Calculations on YLa2Al2 [Cmmm] with GGA-PBEsol yield a DOS within ~0.2 eV of EF of 1.490 states/eV per atom, an arithmetic mean of the Voigt and Reuss shear moduli of 19.28 GPa, an isotropic Young's modulus in the Voigt–Reuss–Hill (VRH) scheme of 50.17 GPa, a ħω_p (directional average) of 3.045 eV, an orientation-averaged ρλ product of 15.16 10⁻¹⁶ Ω m² and a ν (Hill average) of 0.301.
With mBEEF, we obtain for PtCd5 [Cmmm] (on the lattice of PtAu5) a DOS within ~0.2 eV of EF of 0.223 states/eV per atom.
Calculations on MgTiAg4 [Cmmm] with HSE yield a DOS within ~0.2 eV of EF of 0.329 states/eV per atom, an arithmetic mean of the Voigt and Reuss shear moduli of 34.10 GPa, an isotropic Young's modulus in the Voigt–Reuss–Hill (VRH) scheme of 91.69 GPa, a ν (Hill average) of 0.344, an isotropic aggregate VP of 4.220 km s⁻¹ and an aggregate shear-wave velocity VS of 2.056 km s⁻¹.
With SCAN, we obtain for ordered Sr0.5Ca0.5Au [Amm2] a DOS within ~0.2 eV of EF of 0.570 states/eV per atom and a mean carrier speed at the Fermi energy of 5.203 10⁵ m/s.